formula & space group & functional & result \\
\hline
TlAgCeCl$_{6}$ & P$\bar{3}$1c, trigonal & r2SCAN+rVV10 & hole effective mass m$_{h}$* in the (001) plane 2.3 m_0; c-axis hole effective mass 2.1 m_0 \\
monoclinic Rb2CeI4Cl2 & C2/m & r2SCAN+rVV10 & hole effective mass along the b axis 0.77 m_0; m* of holes at 6° from the normal to (100) 5.5 m_0; hole effective mass m$_{h}$* at 6° from [001] 13 m_0 \\
Li3Sm2DyS6 & C2/m & DFT-r2SCAN & effective mass of holes along c* 0.45 m_0; hole effective mass along the b axis 2.3 m_0; hole eff. mass (a direction) 2.3 m_0 \\
CsPBr3 & P-1 & r2SCAN+rVV10 & effective mass of holes at 8° to the ab-plane normal 0.49 m_0; effective hole mass along a direction 8 degrees from the crystallographic b axis 3.1 m_0; hole mass 3° off the a-axis 3.8 m_0 \\
CsHoIn$_{2}$Br$_{6}$ & R3, rhombohedral & r2SCAN+rVV10 & hole effective mass m$_{h}$* in the (001) plane 1.6 m_0; c-axis hole effective mass 6.2 m_0 \\
Pm2TbIn3Se6 & C2/m & r2SCAN+rVV10 & effective mass of holes along c* 0.14 m_0; hole eff. mass (a direction) 0.34 m_0; hole effective mass along the b axis 0.34 m_0 \\
Ca$_{2}$TaWO$_{6}$ & P2$_{1}$/m, monoclinic & r2SCAN+U & hole effective mass along the b axis 1.6 m_0; hole eff. mass (a direction) 3.9 m_0; c-axis hole effective mass 17 m_0 \\
Rb$_{3}$VTe$_{3}$Se & R3m, rhombohedral & r2SCAN+rVV10 & hole effective mass m$_{h}$* in the (001) plane 0.68 m_0; c-axis hole effective mass 2.2 m_0 \\